At the WC level, Mn2RuGaN (space group P4/mmm, No. 123) (remark: doubtful: it includes the strain energy of another functional's geometry) shows an E_form of -0.31 eV atom⁻¹.